Zr3ScO4 in Pm-3m, #221 was studied in r2SCAN, where its calculated band gap equals 0.00 eV.